DFT results

Crystal; Symmetry; Functional; Net magnetic moment [μB/atom]
MnAsS4; C2/m; LDA; 0.34